Simulation summary

We ran r2SCAN meta-GGA on GaO₅ScSi (C2/m, No. 12) and found that its ρ_calc is 3.55 g/cc, its E_compound − E_competing phases is 64 meV/atom and its cohesive energy E_c is 6.17 eV atom⁻¹.
When BIr₂ (Pmmn, No. 59) (ISPIN = 1) is calculated with r2SCAN+rVV10, the ρ_calc is 18.47 g/cc, the cohesive energy E_c is 7.26 eV atom⁻¹ and the DOS at the Fermi level is 0.644 per eV per atom.
We ran r2SCAN+rVV10 on F₂SeZr (P2/m, No. 10) and found that its ρ_calc is 5.02 g/cc, its E_compound − E_competing phases is 77 meV/atom and its cohesive energy E_c is 5.68 eV atom⁻¹.
When rhodium dioxide (RhO₂) (P3̄m1, No. 164) is calculated with r2SCAN+rVV10, the ρ_calc is 6.74 g/cc, the cohesive energy E_c is 4.61 eV atom⁻¹ and the DOS at the Fermi level is 0.571 per eV per atom. In experiments on RhO2 (P42/mnm), the density is 7.2 g/cm³.
We ran r2SCAN meta-GGA on BaCuTe₃Ti (Cmcm, No. 63) and found that its ρ_calc is 6.12 g/cc and its cohesive energy E_c is 3.97 eV atom⁻¹.
When AuAl2TiS5 (Pm) is calculated with r2SCAN+rVV10, the ρ_calc is 4.41 g/cc, the E_compound − E_competing phases is 114 meV/atom, the cohesive energy E_c is 4.60 eV atom⁻¹ and the DOS at the Fermi level is 0.24 per eV per atom.
When Co₂Hf₂N₅Nb (P1, No. 1) is calculated with r2SCAN meta-GGA, the ρ_calc is 9.70 g/cc, the E_compound − E_competing phases is 77 meV/atom and the cohesive energy E_c is 6.34 eV atom⁻¹.
We ran r2SCAN meta-GGA on scandium monoboride (ScB) (Cmcm, No. 63) and found that its ρ_calc is 3.45 g/cc, its E_compound − E_competing phases is 102 meV/atom, its cohesive energy E_c is 5.68 eV atom⁻¹ and its DOS at the Fermi level is 0.51 per eV per atom.
We ran r2SCAN+D4 on arsenic telluride (As₂Te₃) (R3̄c, No. 167) and found that its ρ_calc is 5.93 g/cc and its DOS at the Fermi level is 0.066 per eV per atom. Experiment gives As2Te3 (monoclinic, C2/m) a density of 6 g/cm³ (single crystal, 293 K).
We ran r2SCAN meta-GGA on BRhSc (Cmcm, No. 63) and found that its ρ_calc is 6.72 g/cc, its cohesive energy E_c is 5.91 eV atom⁻¹ and its DOS at the Fermi level is 0.387 per eV per atom.
We ran r2SCAN meta-GGA on Ge5OSe4 (P21/c) and found that its ρ_calc is 4.99 g/cc, its E_compound − E_competing phases is 65 meV/atom and its cohesive energy E_c is 3.63 eV atom⁻¹.
We ran r2SCAN meta-GGA on Ba3MoS6 (P1) and found that its ρ_calc is 4.10 g/cc, its E_compound − E_competing phases is 76 meV/atom and its cohesive energy E_c is 4.64 eV atom⁻¹.
We ran r2SCAN meta-GGA on Na4WO5 (P-1) and found that its ρ_calc is 4.99 g/cc.
When lanthanum oxyorthosilicate (La₂SiO₅) (C2/c, No. 15) is calculated with r2SCAN meta-GGA, the ρ_calc is 5.19 g/cc and the cohesive energy E_c is 6.92 eV atom⁻¹.
We ran r2SCAN+rVV10 on Mg₂SSi₂Te₅ (P2, No. 3) and found that its ρ_calc is 3.97 g/cc, its E_compound − E_competing phases is 170 meV/atom and its cohesive energy E_c is 3.30 eV atom⁻¹.
We ran r2SCAN+rVV10 on Te₄WZr (P6̄m2, No. 187) and found that its ρ_calc is 7.70 g/cc, its E_compound − E_competing phases is 138 meV/atom, its cohesive energy E_c is 4.51 eV atom⁻¹ and its DOS at the Fermi level is 0.24 per eV per atom.
When inverse trirutile Cr₂O₆Te is calculated with r2SCAN+U, the ρ_calc is 5.79 g/cc and the E_compound − E_competing phases is -124 meV/atom.
We ran r2SCAN+rVV10 on Cu₂Ga₂Se₅Ta (P1̄, No. 2) and found that its ρ_calc is 6.59 g/cc, its E_compound − E_competing phases is 89 meV/atom, its cohesive energy E_c is 4.17 eV atom⁻¹ and its DOS at the Fermi level is 0.19 per eV per atom.
We ran r2SCAN meta-GGA on Hf₂Ni₃V₅ (Pmma, No. 51) and found that its ρ_calc is 9.26 g/cc, its E_compound − E_competing phases is 63 meV/atom, its cohesive energy E_c is 5.21 eV atom⁻¹ and its DOS at the Fermi level is 0.77 per eV per atom.
We ran r2SCAN meta-GGA on I₂Y (I4/mmm, No. 139) and found that its ρ_calc is 5.42 g/cc, its E_compound − E_competing phases is 159 meV/atom, its cohesive energy E_c is 3.53 eV atom⁻¹ and its DOS at the Fermi level is 0.36 per eV per atom.
When ZrGe2 (Cmcm) is calculated with r2SCAN meta-GGA, the ρ_calc is 7.16 g/cc, the E_compound − E_competing phases is -44 meV/atom and the DOS at the Fermi level is 0.26 per eV per atom.
We ran r2SCAN meta-GGA on AgAl₂Cr (P4/nmm, No. 129) and found that its ρ_calc is 6.00 g/cc, its E_compound − E_competing phases is 68 meV/atom, its cohesive energy E_c is 3.48 eV atom⁻¹ and its DOS at the Fermi level is 0.23 per eV per atom.
We ran r2SCAN+rVV10 on β-BaCu₂S₂ and found that its ρ_calc is 5.81 g/cc, its E_compound − E_competing phases is 8 meV/atom and its cohesive energy E_c is 4.46 eV atom⁻¹.
We ran r2SCAN+rVV10 on As₄Ga₂HgSn (I4̄, No. 82) and found that its ρ_calc is 6.28 g/cc, its E_compound − E_competing phases is 26 meV/atom, its cohesive energy E_c is 3.04 eV atom⁻¹ and its DOS at the Fermi level is 0.00 per eV per atom.
When NbFeNiAs (P21/m) is calculated with r2SCAN+rVV10, the ρ_calc is 8.70 g/cc, the E_compound − E_competing phases is 56 meV/atom, the cohesive energy E_c is 5.33 eV atom⁻¹ and the DOS at the Fermi level is 0.43 per eV per atom.
We ran r2SCAN meta-GGA on AgNbO4 (P-1) and found that its ρ_calc is 5.34 g/cc, its E_compound − E_competing phases is 19 meV/atom and its cohesive energy E_c is 5.18 eV atom⁻¹.
When LaTe₂Tl (Fm3̄m, No. 225) is calculated with r2SCAN+rVV10, the ρ_calc is 7.89 g/cc, the E_compound − E_competing phases is 134 meV/atom and the cohesive energy E_c is 4.06 eV atom⁻¹.
When potassium cyanide (KCN) (R3m, No. 160) is calculated with r2SCAN meta-GGA, the ρ_calc is 1.87 g/cc, the E_compound − E_competing phases is 150 meV/atom and the cohesive energy E_c is 4.77 eV atom⁻¹. In the lab, KCN (cubic, Fm-3m) shows a density of 1.52 g/cm³.
We ran r2SCAN+rVV10 on S₆Te₂ (P2₁/c, No. 14) and found that its ρ_calc is 3.26 g/cc, its E_compound − E_competing phases is 54 meV/atom and its cohesive energy E_c is 2.88 eV atom⁻¹.
When PtS₆SbV (P1̄, No. 2) is calculated with r2SCAN+rVV10, the ρ_calc is 5.05 g/cc, the E_compound − E_competing phases is 24 meV/atom and the cohesive energy E_c is 4.16 eV atom⁻¹.
When C₄CaMn₄Tm₃ (P4̄m2, No. 115) is calculated with r2SCAN meta-GGA, the ρ_calc is 6.99 g/cc, the E_compound − E_competing phases is 43 meV/atom and the DOS at the Fermi level is 0.23 per eV per atom.
When rock-salt calcium telluride (Fm3̄m, No. 225) is calculated with r2SCAN meta-GGA, the ρ_calc is 4.29 g/cc and the cohesive energy E_c is 4.10 eV atom⁻¹. Experiment gives CaTe (Fm-3m) a density of 4.33 g/cm³ (B1) and a cohesive energy of 662 kJ/mol (heats of formation).